DFT results

Q: What does r2SCAN give for the 197Au Mössbauer spectrum of La3Pd3Au in C2/m?
A: The nuclear quadrupole splitting of Au is 2.51 mm/s, the main component Vzz of the EFG tensor at Au is 20.8 ×10²¹ V/m² and the Au quadrupolar asymmetry parameter ηQ is 0.95.

Task: estimate the r2SCAN result for the 197Au Mössbauer resonance in Nb4AuC2S in P-6m2, hexagonal.
Answer: nuclear quadrupole splitting of Au -3.48 mm/s, main component Vzz of the EFG tensor at Au -32.8 ×10²¹ V/m² and Au quadrupolar asymmetry parameter ηQ 0.00

Q: What does r2SCAN give for the 197Au Mössbauer resonance in scandium gold sulfide (Sc4AuS2) in Cmcm, orthorhombic?
A: The nuclear quadrupole splitting of Au is -2.48 mm/s, the main component Vzz of the EFG tensor at Au is -21.0 ×10²¹ V/m² and the Au quadrupolar asymmetry parameter ηQ is 0.85.

Q: What does r2SCAN give for the 197Au Mössbauer resonance in La-Ir-Au compound La3IrAu in Cmcm, orthorhombic?
A: The nuclear quadrupole splitting of Au is -2.82 mm/s, the main component Vzz of the EFG tensor at Au is -26.5 ×10²¹ V/m² and the Au quadrupolar asymmetry parameter ηQ is 0.12.

Task: estimate the r2SCAN result for the 193Ir Mössbauer spectrum of Y2Rh3IrSi4 in P-4m2.
Answer: nuclear quadrupole splitting of Ir 1.41 mm/s, main component Vzz of the EFG tensor at Ir 9.12 ×10²¹ V/m² and Ir quadrupolar asymmetry parameter ηQ 0.00

Task: estimate the r2SCAN result for the 193Ir Mössbauer resonance in La-Fe-Ir compound La2FeIr2 in Immm, orthorhombic.
Answer: nuclear quadrupole splitting of Ir 4.92 mm/s, main component Vzz of the EFG tensor at Ir 28.8 ×10²¹ V/m² and Ir quadrupolar asymmetry parameter ηQ 0.82

Task: estimate the r2SCAN result for the 193Ir Mössbauer spectrum of Fe6RhIr in P4/mmm.
Answer: nuclear quadrupole splitting of Ir 0.64 mm/s, main component Vzz of the EFG tensor at Ir 4.14 ×10²¹ V/m² and Ir quadrupolar asymmetry parameter ηQ 0.00

Q: What does r2SCAN give for the 197Au Mössbauer resonance in Ba-Pt-Au compound BaPt2Au in R-3m, rhombohedral?
A: The nuclear quadrupole splitting of Au is 4.09 mm/s, the main component Vzz of the EFG tensor at Au is 38.6 ×10²¹ V/m² and the Au quadrupolar asymmetry parameter ηQ is 0.00.

Task: estimate the r2SCAN result for the 193Ir Mössbauer resonance in V-Fe-Ir-Zn compound VFeIrZn in F-43m, cubic.
Answer: nuclear quadrupole splitting of Ir 0.16 mm/s, main component Vzz of the EFG tensor at Ir 1.05 ×10²¹ V/m² and Ir quadrupolar asymmetry parameter ηQ 0.00

Task: estimate the r2SCAN result for the 197Au Mössbauer spectrum of Sc3Ni8Au in R3m.
Answer: nuclear quadrupole splitting of Au 0.16 mm/s, main component Vzz of the EFG tensor at Au 1.46 ×10²¹ V/m² and Au quadrupolar asymmetry parameter ηQ 0.00

Task: estimate the r2SCAN result for the 197Au Mössbauer spectrum of Hf2Cu3Au in P4mm.
Answer: nuclear quadrupole splitting of Au -0.41 mm/s, main component Vzz of the EFG tensor at Au -3.89 ×10²¹ V/m² and Au quadrupolar asymmetry parameter ηQ 0.00

Q: What does r2SCAN give for the 193Ir Mössbauer spectrum of Y4Mg3Ir in P4/mmm?
A: The nuclear quadrupole splitting of Ir is -1.15 mm/s, the main component Vzz of the EFG tensor at Ir is -7.46 ×10²¹ V/m² and the Ir quadrupolar asymmetry parameter ηQ is 0.00.

Q: What does r2SCAN give for the 197Au Mössbauer resonance in Ni-Au-Zn compound Ni2AuZn4 in I4/mmm, tetragonal?
A: The nuclear quadrupole splitting of Au is 2.07 mm/s, the main component Vzz of the EFG tensor at Au is 19.6 ×10²¹ V/m² and the Au quadrupolar asymmetry parameter ηQ is 0.00.

Task: estimate the r2SCAN+rVV10 result for the 197Au Mössbauer spectrum of LiAuI4 in P21/c.
Answer: nuclear quadrupole splitting of Au 0.54 mm/s, main component Vzz of the EFG tensor at Au 4.73 ×10²¹ V/m² and Au quadrupolar asymmetry parameter ηQ 0.72

Task: estimate the r2SCAN result for the 193Ir Mössbauer resonance in Ba-Ir-Al compound BaIrAl9 in P63/mmc, hexagonal.
Answer: nuclear quadrupole splitting of Ir -0.71 mm/s, main component Vzz of the EFG tensor at Ir -4.61 ×10²¹ V/m² and Ir quadrupolar asymmetry parameter ηQ 0.00

Q: What does r2SCAN give for the 197Au Mössbauer resonance in calcium gold arsenide (Ca3Au2As) in P-3m1, trigonal?
A: The nuclear quadrupole splitting of Au is -0.14 mm/s, the main component Vzz of the EFG tensor at Au is -1.36 ×10²¹ V/m² and the Au quadrupolar asymmetry parameter ηQ is 0.00.

Task: estimate the r2SCAN result for the 197Au Mössbauer resonance in V-Pd-Au compound V2Pd8Au in C2/m, monoclinic.
Answer: nuclear quadrupole splitting of Au -0.52 mm/s, main component Vzz of the EFG tensor at Au -4.66 ×10²¹ V/m² and Au quadrupolar asymmetry parameter ηQ 0.52

Q: What does r2SCAN give for the 193Ir Mössbauer spectrum of IrAuZn2 in Cmmm?
A: The nuclear quadrupole splitting of Ir is 2.73 mm/s, the main component Vzz of the EFG tensor at Ir is 16.7 ×10²¹ V/m² and the Ir quadrupolar asymmetry parameter ηQ is 0.63.

Q: What does r2SCAN give for the 197Au Mössbauer spectrum of Mn4AuGeN2 in P-6m2?
A: The nuclear quadrupole splitting of Au is -0.84 mm/s, the main component Vzz of the EFG tensor at Au is -7.36 ×10²¹ V/m² and the Au quadrupolar asymmetry parameter ηQ is 0.71.

Q: What does r2SCAN give for the 197Au Mössbauer spectrum of Ac2AuP2O in C2/m?
A: The nuclear quadrupole splitting of Au is 6.06 mm/s, the main component Vzz of the EFG tensor at Au is 55.3 ×10²¹ V/m² and the Au quadrupolar asymmetry parameter ηQ is 0.45.

Q: What does r2SCAN give for the 197Au Mössbauer resonance in Pd-Au-Zn compound PdAuZn in I4mm, tetragonal?
A: The nuclear quadrupole splitting of Au is -0.33 mm/s, the main component Vzz of the EFG tensor at Au is -3.11 ×10²¹ V/m² and the Au quadrupolar asymmetry parameter ηQ is 0.00.

Task: estimate the r2SCAN result for the 197Au Mössbauer resonance in Ca-Pt-Au-Al compound CaPtAuAl5 in Imm2, orthorhombic.
Answer: nuclear quadrupole splitting of Au 0.55 mm/s, main component Vzz of the EFG tensor at Au 4.82 ×10²¹ V/m² and Au quadrupolar asymmetry parameter ηQ 0.70

Q: What does r2SCAN give for the 193Ir Mössbauer resonance in Ir-Pd compound IrPd in Pmmn, orthorhombic?
A: The nuclear quadrupole splitting of Ir is 0.69 mm/s, the main component Vzz of the EFG tensor at Ir is 4.40 ×10²¹ V/m² and the Ir quadrupolar asymmetry parameter ηQ is 0.34.

Task: estimate the r2SCAN result for the 193Ir Mössbauer spectrum of ScIr2Al in P4/mmm.
Answer: nuclear quadrupole splitting of Ir -0.90 mm/s, main component Vzz of the EFG tensor at Ir -5.84 ×10²¹ V/m² and Ir quadrupolar asymmetry parameter ηQ 0.00